Computed values

Compound; Symmetry; System; Theory; Remark; Result
rhombohedral LaAlO3; R-3c; vacancy–Si defect pair (V_O–Si_Al), charge +1, atom: Si with 5 O at 1.81 to 1.83 Å, part of the defect; r2SCAN; -; QTAIM atomic charge of Si in the ground state 2.25 e
gaseous HfF2(OH); -; name: difluoro(hydroxo)hafnium; binary-encounter-Bethe (BEB) theory on G0W0 levels//ωB97X-D3(BJ); not checked against measurements; "total EI cross section (50 eV) 7.67 Å²; total EI cross section (70 eV) 8.53 Å²; total EI cross section (100 eV) 8.75 Å²; total EI cross section (200 eV) 7.58 Å²; total EI cross section (500 eV) 4.81 Å²; total EI cross section (1000 eV) 3.01 Å²"
Ta replacing Cu at the coincident-site interface formed by Al-terminated θ-CuAl2(001) and O-terminated α-quartz SiO2(0001); -; one solute atom per 1.08 nm², matched at 3:5 surface cells, rotated by 15°, SiO2 strained by 3.5% and -0.4%; r2SCAN; "this method missed its lab check; an idealized interface, with no sites tried inside the SiO2; the partner has distorted; may depend strongly on the coverage; the conductor would break within itself first; the fracture surfaces are metastable; the bare oxygen-rich face may have a lower form"; "Rice-Wang change in work of separation per solute atom, solute on the CuAl2 fracture surface (negative if embrittling) 0.33 eV; change in Griffith work of interfacial separation due to the solute, per unit area, solute on the CuAl2 free surface after cleavage 0.05 J/m^2"
ordered Ga0.75Al0.25P; P-43m; Ru replacing Al, an ordered alloy; HSE06; -; emission FWHM at room temperature for electron capture in charge state +1 0.27 eV
non-crystalline In-Ga oxide of metal composition In:Ga = 3:1; -; "O atom (of a hydroxyl; neighbours In at 2.25 Å (which has 6 O), In at 2.25 Å (6 O), In at 2.63 Å (6 O); H at 0.972 Å; 0.97 Å from the defect) at interstitial H (charge +1; as a hydroxyl; nearest metals Ga at 2.5 Å, In at 2.5 Å, In at 2.6 Å, In at 2.6 Å and In at 3.1 Å)"; r2SCAN ΔSCF; "a learned potential made the glass; without the cell's charged background, about 0.2 eV higher per unit of positive charge"; O 1s core-level binding energy shift relative to the O average in the defect-free film 1.54 eV
Nb2N; P-31m; Bi diffusion by exchange with a vacancy, on Nb's site, paired with a vacancy of Nb; r2SCAN; -; "QTAIM charge of Bi in the ground-state configuration -0.61 e; magnetic moment of Bi in the lowest-energy state 0 μ_B; defect-induced volume change upon relaxation, lowest-energy state 5.3 Å³; shortest Bi–Nb interatomic distance in the most stable configuration 2.70 Å; shortest Bi–N interatomic distance in the most stable configuration 3.13 Å"
gaseous Ta(NtBu)Cl3; -; name: (tert-butylimido)trichlorotantalum; binary-encounter-Bethe (BEB) theory on G0W0 levels//ωB97X-D3(BJ); not checked against measurements; "maximum total EI cross section 28.1 Å²; electron energy E_max at peak ionization cross section 72 eV"
InP; F-43m; Si_P at the In-core Lomer edge dislocation, Burgers vector 1/2⟨110⟩, line along ⟨110⟩, glide plane (001), core structure: 5/7 ring, one defect per 16.7 Å of line; r2SCAN; "this method missed its lab check in Si; the core shifts or is rebuilt, so it depends on the defects' spacing; includes the potential of a charged line, which depends on the cell; the crystal between the cell's cores is strongly sheared"; "segregation energy to the dislocation with EF at VBM + 0.37 eV, sign chosen so that positive means attraction 0.77 eV; segregation energy to the dislocation with EF at VBM + 0.61 eV, sign chosen so that positive means attraction 0.55 eV"
wurtzite ZnO; P6_3mc; S–N defect pair (S_O–N_O), charge +2, spin 1/2, about C1 symmetry, nucleus: Zn with 2 O at 1.85 to 1.86 Å, 1 N at 2.07 Å and 1 S at 2.38 Å, 2.07 Å from the atom with the most spin; HSE06; the isotropic part lacks core polarization; "a_iso(⁶⁷Zn) -8.66 MHz; axial hyperfine parameter b(⁶⁷Zn) (where A∥ = a + 2b) 5.60 MHz"
amorphous In-Ga oxide (In:Ga = 1:5); -; "O atom (of a hydroxyl; neighbours Ga at 1.99 Å (which has 5 O), Ga at 2.18 Å (6 O), In at 2.25 Å (6 O); H at 0.967 Å; 0.97 Å from the defect) at interstitial H (charge -1; as a hydroxyl; nearest metals Ga at 2.4 Å, Ga at 2.7 Å, In at 2.7 Å, Ga at 2.8 Å and In at 3.2 Å)"; HSE06 on r2SCAN geometries; "such values missed their lab check; a learned potential made the glass; it may ionize in a larger cell; metals trap two of the electrons, and in HSE06 such forms are almost never as stable as charge +1"; "oxygen-17 quadrupolar coupling C_Q -6.67 MHz; EFG asymmetry parameter η 0.46"
amorphous phase of In-Ga-Zn-O with 1:2:1 cation stoichiometry; -; "Ga atom (bonded to 5 O; 3.85 Å from the defect) at interstitial H (charge -1; as H on metal; nearest metals Ga at 1.6 Å, Zn at 2.1 Å, In at 2.8 Å, Zn at 3.0 Å and Zn at 3.2 Å)"; HSE06 on r2SCAN geometries; "such values missed their lab check; a learned potential made the glass; usually not the lowest form at this charge"; gallium-71 quadrupolar coupling C_Q -24.3 MHz
gaseous SnMeI3; -; name: triiodo(methyl)tin; binary-encounter-Bethe (BEB) theory on G0W0 levels//ωB97X-D3(BJ); this method missed its lab check; maximum total EI cross section 23.7 Å²
amorphous phase of In-Ga-Zn-O with 2:3:1 cation stoichiometry; -; "O atom (neighbours Zn at 2.01 Å (which has 5 O), In at 2.15 Å (6 O), In at 2.22 Å (4 O), In at 2.28 Å (6 O); 3.53 Å from the defect) at an O vacancy holding one H (charge 0; as H on metal; the missing O was bonded to 1 In, 1 Ga and 1 Zn; nearest metals Ga at 1.9 Å, Zn at 2.0 Å, In at 2.1 Å, In at 3.2 Å and In at 3.2 Å)"; r2SCAN; "not checked against measurements; a learned potential made the glass; it may ionize in a larger cell; this form is never the stable one in HSE06"; "A_iso(¹⁷O) -107 MHz; ¹⁷O hyperfine coupling Axx (smallest-magnitude principal value) -97.0 MHz; principal ¹⁷O hyperfine coupling constant of intermediate magnitude -97.0 MHz; principal ¹⁷O hyperfine coupling constant of largest magnitude -128 MHz"
C migration along a Σ3 [1-10](111) symmetric tilt boundary of bcc-Mo; -; -; RPBE; the same calculation in r2SCAN missed its lab check; "activation energy for migration of interstitial C along [1-10] 1.87 eV; activation energy for migration of interstitial C along [11-2] 1.91 eV"
monoclinic HfO2; P2_1/c; Lu–F defect pair (Lu_Hf–F_O), in its lowest form at each charge; r2SCAN; "the supercell may bias an open shell's anisotropy; not checked against measurements"; "minimum eigenvalue of the elastic dipole tensor P(q = -1), electron chemical potential at the VBM (positive for a defect that expands the host) 5.5 eV; median eigenvalue of Pij for q = -1 and EF = Ev (positive = lattice expansion) 6.8 eV; largest elastic dipole eigenvalue at charge -1, Fermi energy at the valence-band maximum (positive if the lattice expands) 12.4 eV"
hydroxylated anatase TiO2(001), with 4.7 terminal OH per nm²; -; "surface Ti atom (bonded to 4 O, and to O of the adsorbate; 1.6 Å below the adsorbate-free surface's top heavy atom) beside intact adsorbed butanal, coverage 0.78 per nm²"; HSE06 ΔSCF on r2SCAN+rVV10 geometries; "the real surface's full reconstruction is left out; its calibration, in a metal, may not carry over; at best metastable, as a reacted form is lower; a bond of the surface opens; less sure for a transition metal in a compound"; Ti 2p3/2 binding energy (referenced to the vacuum level of the adsorbate-free surface, calibrated to one measured line) 463.41 eV
AuAl2; Fm-3m; Ru diffusion by exchange with a vacancy, on Al's site, paired with a vacancy of Al; RPBE on r2SCAN geometries; "not checked against measurements; an upper bound; activation energies built on it missed their lab check"; "3D migration barrier 2.35 eV; E_saddle,max (solute hops) − E_min (solute–vacancy pair) 1.97 eV"
gaseous SiH(OEt); -; name: ethoxohydridosilicon; G0W0@ωB97X-D3(BJ)//ωB97X-D3(BJ); -; "BE of occupied level 1 (levels counted from the highest, degeneracies grouped) 9.0 eV; BE of occupied level 2 (levels counted from the highest, degeneracies grouped) 11.7 eV; BE of occupied level 3 (levels counted from the highest, degeneracies grouped) 13.5 eV; BE of occupied level 4 (levels counted from the highest, degeneracies grouped) 13.9 eV; BE of occupied level 5 (levels counted from the highest, degeneracies grouped) 14.9 eV; BE of occupied level 6 (levels counted from the highest, degeneracies grouped) 15.0 eV"
GeO2 on Ge(001) (model 2); -; "O atom (bonded to 2 Ge at 1.75 Å with an angle of 123°; 3.7 Å from the defect's centre; 1.8 Å into the amorphous GeO2 from the interface) at a Ge dangling bond (backed by three Ge) (charge 0; spin moment 1 μB; at the interface) in a stack"; r2SCAN ΔSCF on HSE06 geometries; "atoms' shifts narrowly missed their lab check; one small model of the interface; the mean of any spin-split line"; O 1s chemical shift from the average binding energy in the bulk-like region of the amorphous GeO2 in the absence of the defect -0.68 eV
one Ne atom on free-standing monolayer 1H-MoS2 with a vacancy of one Mo and all its six S neighbours; -; -; RPBE-D3(0) on r2SCAN+rVV10 geometries; r2SCAN+rVV10 missed its lab check on the few such cases measured; physisorption energy E_phys (negative if exothermic) -0.058 eV
non-crystalline In-Ga oxide of metal composition In:Ga = 1:2; -; "Ga atom (bonded to 4 O; 3.92 Å from the defect) at interstitial H (charge -1; as H on metal; nearest metals Ga at 1.7 Å, Ga at 1.9 Å, In at 3.3 Å, Ga at 3.4 Å and Ga at 3.4 Å)"; HSE06 on r2SCAN geometries; "such values missed their lab check; a learned potential made the glass; usually not the lowest form at this charge"; gallium-71 quadrupolar coupling C_Q -8.3 MHz
VSi2; P6222; free-standing 1.07 nm thick (10-11) film, 23 atomic layers, both faces Si-terminated and cut 0.60 Å above the next Si layer, 300 K, current along [1-210]; r2SCAN; "not checked against measurements; magnetic here, unlike the bulk, perhaps spuriously; functionals differ widely on its moments"; "Sharvin conductance per unit width 3.15 G₀/nm; Sharvin conductance per unit area 0.227 ×10¹⁵ S/m²; Sharvin conductance per unit area relative to the bulk value 0.557; conductivity relative to bulk at the same constant relaxation time 0.372; majority-spin fraction of the ballistic conductance 44 %"
reaction SiH3CH3* → CH3* + SiH3* on Si-terminated CoSi2(111) precovered with 4.0 (Cp) per nm²; -; 1.49 nm² cell; harmonic transition-state theory on RPBE//rev-vdW-DF2; "the layer has a lower arrangement that the search missed; the barrier may be too high, as the path starts above the reactants' lowest state; a structure isn't fully relaxed; the barrier may be too low, as DFT didn't follow the whole path"; base-10 logarithm of the reaction probability per incident gas molecule at 300 °C, if not blocked by the layer -30.3
zinc blende SiC; -; Au replacing Si, 3C polytype, charge 0, spin 3/2, about Td symmetry, nucleus: Si with 4 C at 1.89 Å, 4.36 Å from the atom with the most spin, mean of 6 alike; HSE06; -; Voronoi spin population of the atom 0.001 electrons
gas-phase dissociation Hf(NHMe)(NMe2)3⁺ → Hf(NMe2)3 + NHMe⁺ (rearranged); -; -; ωB97M-V//ωB97X-D3(BJ); not checked against measurements; ΔE_diss(0 K) 3.35 eV
clean (0001) surface of cobalt; -; S atom (bonded to 3 O and C) of intact adsorbed MeSO3H, coverage 1.19 per nm²; r2SCAN ΔSCF on r2SCAN+rVV10 geometries; "its lab check passed, but had no case like this; at best metastable, as a reacted form is lower"; S 2p3/2 BE (vs. EF, one-point calibration to experiment) 168.48 eV
amorphous phase of In-Ga-Zn-O with 4:1:1 cation stoichiometry; -; "O atom (bonded to 4 In; to 3 In without the defect; 3.08 Å from the defect) at an O vacancy holding one H (charge +1; as H on metal; the missing O was bonded to 3 In; nearest metals In at 2.1 Å, In at 2.2 Å, In at 2.9 Å, In at 3.7 Å and In at 3.7 Å)"; r2SCAN; "such values missed their lab check; a learned potential made the glass"; "oxygen-17 quadrupolar coupling C_Q -2.36 MHz; EFG asymmetry parameter η 0.66"
Ta2Si; I4/mcm; substrate-free layer, 1.6 nm thick, parallel to the (110) plane, 15 atomic layers, both faces Ta-terminated and cut 0.75 Å above the next Si layer; PBEsol on rescaled r2SCAN geometries; this method missed its lab check on elements' work functions; work function 4.07 eV
the second transition state in the aqueous cleavage of the Si-H bond of SiH(OH)2-H by water; -; "3 further explicit waters, in pure water, associative path; at this point: Si-H breaks and H transfer"; B3LYP-D4/C-PCM; -; "internuclear distance of the scissile Si–H bond to the leaving group 1.697 Å; imaginary frequency magnitude 970 cm⁻¹"
glassy SiO2 of low density; -; reaction Si-O + NH3 → Si-NH2 + H-O of one molecule with one Si-O bond, at one 1.63 Å bond picked as typical, with the attacked Si bonded to 4 O, and the leaving O to 2 Si at an angle of 136° to the bond; r2SCAN+rVV10; "this method missed its lab check on reaction energies; the glass is a bond-switching model"; "Gibbs energy of reaction ΔrG (25 °C, all partial pressures 1 bar) 1.41 eV; Gibbs energy of reaction ΔrG (400 °C, all partial pressures 1 bar) 2.02 eV; Gibbs energy of reaction ΔrG (900 °C, all partial pressures 1 bar) 2.80 eV"
ZrSiO4; I41/amd; C on Zr's site; HSE06; -; luminescence band width at room temperature for capture of a hole by the defect with charge -1 1.21 eV
slab of Ge(001)-2×1 with a top layer of Si and H coverage; -; reaction H* + H* → H2(g) (recombinative desorption) at neighbouring atoms of two dimers in one row (Si-H and Si-H), 2.56 nm² cell; transition-state theory on RPBE//r2SCAN+rVV10; r2SCAN+rVV10 missed its lab check on barriers; "lg(k/s⁻¹) at 300 °C -4.2; lg(k/s⁻¹) at 400 °C -1.5; lg(k/s⁻¹) at 500 °C 0.5"